{"formula": "dissociation of adsorbed CH3NCH2 into adsorbed CH2NCH2 and H on Cu(111)", "xc": "harmonic transition-state theory on optB88-vdW//rev-vdW-DF2", "remark": "the same calculation in rev-vdW-DF2 missed its lab check on barriers", "log10(k_f/s⁻¹) at 200 °C": 0.4, "log10(k_f/s⁻¹) at 300 °C": 2.4, "log10(k_f/s⁻¹) at 400 °C": 3.8, "log10 of the reverse rate constant in s⁻¹ at 300 °C, per site at unit coverages": 8.1, "log10 of the reactive uptake coefficient per gas-surface collision at T = 300 °C": -7.3}